Calculated properties

Compound & Space group & Case & Theory & Mean nearest-neighbour distance [Å] & Slab thickness between the outermost nuclei [Å] & Shortest interatomic distance [Å] \\
\hline
ScAgSe2 & P212121 & (100) surface, 9.9 Å film & HSE06 & 2.617 & 8.559 & 2.546 \\
(10-10) La3PdSn3Ge2 surface & P-62m & 19.8 Å thin film & r2SCAN & 2.920 & 18.70 & 2.701 \\